Computed values

r2SCAN+rVV10 predicts that Al-substituted rutile TiO2 (8-f.u. supercell, 2 Al_Ti, 1 oxygen vacancy) ((110) film with 50% of its lattice mismatch to MoO2 taken up as strain, most stable arrangement identified, monoclinic Cm, axes as in ideal rutile, taking a ≤ b) (remark: this method missed its lab check; the cell is polar, so this may be a frozen ferroelectric's response; r2SCAN+rVV10 missed a lab check of how strain shifts anatase's soft mode; undoped rutile TiO2 comes out much too soft) has a wavenumber of the soft transverse optical phonon polarised along a of 219 cm^-1, a frequency of the b-polarised soft phonon of 219 cm^-1, a soft-mode frequency ω_s in the c direction of 116 cm^-1, a relative contribution of the soft mode to the lattice dielectric constant along a of 0.32, a soft-mode dielectric strength normalised to the sum over all polar phonons (E ∥ b) of 0.32 and a soft-mode fraction of the ionic dielectric constant along c of 0.31.
LDA predicts that a periodic stack of TiO2 and SnO2 (001) layers sharing one rutile lattice (period: 2 + 2 cation planes, stress: 0, space group: P-421m, axes: ideal rutile, a ≤ b) (remark: the same calculation in r2SCAN+rVV10 missed its lab check; undoped rutile TiO2 comes out much too soft) has a wavenumber of the soft transverse optical phonon polarised along a of 102 cm^-1, a frequency of the b-polarised soft phonon of 102 cm^-1, a soft-mode frequency ω_s in the c direction of 348 cm^-1, a relative contribution of the soft mode to the lattice dielectric constant along a of 0.46, a soft-mode dielectric strength normalised to the sum over all polar phonons (E ∥ b) of 0.46 and a soft-mode fraction of the ionic dielectric constant along c of 0.27.
r2SCAN+rVV10 gives an anatase cell of 8 TiO2 units in which tantalum replaces 2 of the titanium atoms and nitrogen replaces 2 of the oxygen atoms (most stable configuration found, fully relaxed cell, P2221 symmetry, ideal anatase axes with a ≤ b) (remark: this method missed its lab check) a wavenumber of the soft transverse optical phonon polarised along a of 236 cm^-1, a frequency of the b-polarised soft phonon of 236 cm^-1, a soft-mode frequency ω_s in the c direction of 340 cm^-1, a relative contribution of the soft mode to the lattice dielectric constant along a of 0.34, a soft-mode dielectric strength normalised to the sum over all polar phonons (E ∥ b) of 0.34 and a soft-mode fraction of the ionic dielectric constant along c of 0.69.
PBEsol gives anatase-type TiO2 with Te occupying 2 of the Ti sites in 8 formula units (single SQS, zero stress, space group P-1, ideal anatase axes with a ≤ b) (remark: the same calculation in r2SCAN+rVV10 missed its lab check) a wavenumber of the soft transverse optical phonon polarised along a of 62 cm^-1, a frequency of the b-polarised soft phonon of 113 cm^-1, a soft-mode frequency ω_s in the c direction of 113 cm^-1, a relative contribution of the soft mode to the lattice dielectric constant along a of 0.10, a soft-mode dielectric strength normalised to the sum over all polar phonons (E ∥ b) of 0.24 and a soft-mode fraction of the ionic dielectric constant along c of 0.46.
PBEsol gives a (110) superlattice of rutile TiO2 and GeO2 (1 and 1 cation planes in turn, stress-free, space group Pmm2, the ideal rutile cell's axes a ≤ b) (remark: the same calculation in r2SCAN+rVV10 missed its lab check; functionals disagree on whether it's polar; the cell is polar, so this may be a frozen ferroelectric's response; undoped rutile TiO2 comes out much too soft) a wavenumber of the soft transverse optical phonon polarised along a of 98 cm^-1, a frequency of the b-polarised soft phonon of 98 cm^-1, a soft-mode frequency ω_s in the c direction of 87 cm^-1, a relative contribution of the soft mode to the lattice dielectric constant along a of 0.16, a soft-mode dielectric strength normalised to the sum over all polar phonons (E ∥ b) of 0.16 and a soft-mode fraction of the ionic dielectric constant along c of 0.53.
r2SCAN+rVV10 predicts that a periodic stack of TiO2 and GeO2 (001) layers sharing one rutile lattice (period: 7 + 1 cation planes, stress: 0, space group: C2/m, axes: ideal rutile, a ≤ b) (remark: this method missed its lab check; undoped rutile TiO2 comes out much too soft) has a wavenumber of the soft transverse optical phonon polarised along a of 69 cm^-1, a frequency of the b-polarised soft phonon of 69 cm^-1, a soft-mode frequency ω_s in the c direction of 102 cm^-1, a relative contribution of the soft mode to the lattice dielectric constant along a of 0.23, a soft-mode dielectric strength normalised to the sum over all polar phonons (E ∥ b) of 0.23 and a soft-mode fraction of the ionic dielectric constant along c of 0.19.
LDA predicts that anatase TiO2 with 1 Al for Ti and 1 F for O in 16 formula units (lowest arrangement found, stress-free, space group Pm, the ideal anatase cell's axes a ≤ b) (remark: the same calculation in r2SCAN+rVV10 missed its lab check) has a wavenumber of the soft transverse optical phonon polarised along a of 252 cm^-1, a frequency of the b-polarised soft phonon of 256 cm^-1, a soft-mode frequency ω_s in the c direction of 335 cm^-1, a relative contribution of the soft mode to the lattice dielectric constant along a of 0.33, a soft-mode dielectric strength normalised to the sum over all polar phonons (E ∥ b) of 0.42 and a soft-mode fraction of the ionic dielectric constant along c of 0.10.
r2SCAN+rVV10 predicts that rutile TiO2 with 4 Ga for Ti and 4 Sb for Ti in 8 formula units (lowest arrangement found, stress-free, space group P-421m, the ideal rutile cell's axes a ≤ b) (remark: this method missed its lab check; undoped rutile TiO2 comes out much too soft) has a wavenumber of the soft transverse optical phonon polarised along a of 267 cm^-1, a frequency of the b-polarised soft phonon of 267 cm^-1, a soft-mode frequency ω_s in the c direction of 331 cm^-1, a relative contribution of the soft mode to the lattice dielectric constant along a of 0.60, a soft-mode dielectric strength normalised to the sum over all polar phonons (E ∥ b) of 0.60 and a soft-mode fraction of the ionic dielectric constant along c of 0.16.
PBEsol gives rocksalt MgO with 1 Mg replaced by Be in a supercell of 16 formula units (space group R3m, zero stress, pseudocubic axes with a ≤ b ≤ c) (remark: the same calculation in r2SCAN+rVV10 missed its lab check) a wavenumber of the soft transverse optical phonon polarised along a of 374 cm^-1, a frequency of the b-polarised soft phonon of 374 cm^-1, a soft-mode frequency ω_s in the c direction of 374 cm^-1, a relative contribution of the soft mode to the lattice dielectric constant along a of 0.13, a soft-mode dielectric strength normalised to the sum over all polar phonons (E ∥ b) of 0.13 and a soft-mode fraction of the ionic dielectric constant along c of 0.13.
PBEsol predicts that a rutile TiO2 supercell (8 formula units) with 1 Al substituting for Ti and 1 F for O (most stable configuration found, (110)-oriented film coherently strained on SnO2, P1 symmetry, ideal rutile axes with a ≤ b) (remark: the same calculation in r2SCAN+rVV10 missed its lab check; the cell is polar, so this may be a frozen ferroelectric's response; r2SCAN+rVV10 missed a lab check of how strain shifts anatase's soft mode; undoped rutile TiO2 comes out much too soft) has a wavenumber of the soft transverse optical phonon polarised along a of 71 cm^-1, a frequency of the b-polarised soft phonon of 71 cm^-1, a soft-mode frequency ω_s in the c direction of 71 cm^-1, a relative contribution of the soft mode to the lattice dielectric constant along a of 0.20, a soft-mode dielectric strength normalised to the sum over all polar phonons (E ∥ b) of 0.14 and a soft-mode fraction of the ionic dielectric constant along c of 0.15.
LDA gives anatase TiO2:Lu,H (1 Lu replacing Ti, 1 interstitial H, 8-formula-unit cell) (lowest-energy configuration found, zero stress, space group Cm, ideal anatase axes with a ≤ b) (remark: the same calculation in r2SCAN+rVV10 missed its lab check) a wavenumber of the soft transverse optical phonon polarised along a of 150 cm^-1, a frequency of the b-polarised soft phonon of 108 cm^-1, a soft-mode frequency ω_s in the c direction of 367 cm^-1, a relative contribution of the soft mode to the lattice dielectric constant along a of 0.14, a soft-mode dielectric strength normalised to the sum over all polar phonons (E ∥ b) of 0.34 and a soft-mode fraction of the ionic dielectric constant along c of 0.51.
PBEsol gives a perovskite SrTiO3 supercell of 8 formula units with 1 Ti replaced by In and another 1 by Ta (stress-free P1 cell, most stable ordering found, pseudocubic frame with a ≤ b ≤ c) (remark: the same calculation in r2SCAN+rVV10 missed its lab check; functionals give different space groups; the cell is polar, so this may be a frozen ferroelectric's response; omits the quantum motion that keeps real SrTiO3 non-polar) a wavenumber of the soft transverse optical phonon polarised along a of 36 cm^-1, a frequency of the b-polarised soft phonon of 36 cm^-1, a soft-mode frequency ω_s in the c direction of 139 cm^-1, a relative contribution of the soft mode to the lattice dielectric constant along a of 0.21, a soft-mode dielectric strength normalised to the sum over all polar phonons (E ∥ b) of 0.19 and a soft-mode fraction of the ionic dielectric constant along c of 0.12.